Computed values

According to DFT (LDA), CuCo2S4 (Fd-3m) has a density of states within about 0.4 eV of the Fermi level of 0.502 states/eV per atom.
At the DFT-PBEsol level, CaZnTi2O6 (P4/mmm) shows a lattice constant a of 3.824 Å, a lattice constant c of 7.631 Å, a density of 4.422 g/cm³ and a mean distance to the nearest neighbour of 2.062 Å.
At the DFT-PBE level, Cd1 Mn1 Te2 (#160) (remark: not the ground state) shows a density of 5.197 g/cm³, a mean distance to the nearest neighbour of 2.764 Å, a lattice constant a of 4.586 Å, a lattice constant c of 22.23 Å and a shortest distance from Cd to another atom of 2.842 Å.
At the DFT (LDA) level, Ag1 Cd2 Mg1 (#225) shows a lowest optical phonon at the zone centre (negative if imaginary) of 119.6 cm⁻¹.